Simulation summary

CsNaTe (space group P4/nmm, No. 129), (1 0 0)-oriented surface, 5.2 Å thin film
functional: LDA
remark: doubtful: it includes the strain energy of another functional's geometry
surface energy: 0.25 J/m2

Y6Rh5Cu (space group Cmmm, No. 65), (0 1 0)-oriented surface, 21.5 Å thin film
functional: r2SCAN
surface energy: 1.31 J/m2

Li6S2Se (space group I4/mmm, No. 139), (1 0 1)-oriented surface, 7.9 Å thin film
functional: LDA
remark: doubtful: it includes the strain energy of another functional's geometry
surface energy: 0.55 J/m2

NbPt2 (space group Immm), (110) surface, 11.4 Å film
functional: HSE06
remark: doubtful: it includes the strain energy of another functional's geometry
surface energy: 2.11 J/m2

InAl4As2Sb3 (space group Cm, No. 8), (0 1 0)-oriented surface, 4.3 Å thin film
functional: LDA
remark: doubtful: it includes the strain energy of another functional's geometry
surface energy: 0.59 J/m2

hafnium oxide (space group Pbcn, No. 60), (0 0 1)-oriented surface, 10.4 Å thin film
functional: r2SCAN
surface energy: 1.73 J/m2

PdBiAs (space group P2_13, No. 198), (0 0 1)-oriented surface, 9.5 Å thin film
functional: r2SCAN
surface energy: 0.57 J/m2

tungsten digermanide (space group Pnma, No. 62), (0 0 1)-oriented surface, 4.3 Å thin film
functional: PBEsol
surface energy: 1.96 J/m2

CaNi4Si6 (space group I-42m, No. 121), (0 0 1)-oriented surface, 4.2 Å thin film
functional: MACE-MPA-0 (machine-learned potential)
surface energy: 1.37 J/m2

Ba3SrPt3 (space group R-3, No. 148), (0001)-oriented surface, 12.0 Å thin film
functional: PET-OMat-S (machine-learned potential)
surface energy: 0.29 J/m2

Sc2GaSn3 (space group I4_1/amd, No. 141), (1 0 1)-oriented surface, 8.2 Å thin film
functional: LDA
remark: doubtful: it includes the strain energy of another functional's geometry
surface energy: 1.22 J/m2

Cr3CAs (space group Cmcm, No. 63), (1 1 0)-oriented surface, 5.6 Å thin film
functional: r2SCAN
remark: not the ground state; doubtful
surface energy: 1.36 J/m2

barium titanate (space group C2/c, No. 15), (0 0 1)-oriented surface, 5.9 Å thin film
functional: MACE-MPA-0 (machine-learned potential)
surface energy: 0.52 J/m2

ScCuOS (space group R-3m, No. 166), (11-20)-oriented surface, 5.4 Å thin film
functional: r²SCAN+rVV10
surface energy: 1.18 J/m2

Zr3RhPd2Al3 (space group P-62m, No. 189), (10-10)-oriented surface, 12.4 Å thin film
functional: r2SCAN
surface energy: 2.00 J/m2

MgHg2Te3 (space group Cmc2_1, No. 36), (1 0 0)-oriented surface, 6.9 Å thin film
functional: HSE06
surface energy: 0.11 J/m2

Rh2Pt (space group I4/mmm, No. 139), (1 0 0)-oriented surface, 5.4 Å thin film
functional: mBEEF
remark: doubtful: it includes the strain energy of another functional's geometry
surface energy: 2.35 J/m2

YAuIn (space group P-62m, No. 189), (10-10)-oriented surface, 6.6 Å thin film
functional: PET-OMAD-S (machine-learned potential)
surface energy: 1.27 J/m2

ScAgZn2 (space group F-43m, No. 216), (1 1 0)-oriented surface, 4.5 Å thin film
functional: HSE06
remark: doubtful: it includes the strain energy of another functional's geometry
surface energy: 1.05 J/m2

RbCl2F (space group P4/mmm), (110) surface, 14.0 Å film
functional: WC
surface energy: 0.11 J/m2

CaLa2Te3 (space group P-3m1, No. 164), (10-10)-oriented surface, 3.9 Å thin film
functional: r2SCAN
surface energy: 0.89 J/m2

Ta2CN (space group P-6m2, No. 187), (11-20)-oriented surface, 5.9 Å thin film
functional: PBEsol
surface energy: 3.14 J/m2

MgCdS2 (space group Pna21), (010) surface, 4.1 Å film
functional: TPSS
remark: doubtful: it includes the strain energy of another functional's geometry
surface energy: 0.38 J/m2

RuNi2Cu2 (space group R-3m, No. 166), (10-11)-oriented surface, 8.8 Å thin film
functional: r²SCAN+SOC
remark: doubtful: it includes the strain energy of another functional's geometry
surface energy: 2.35 J/m2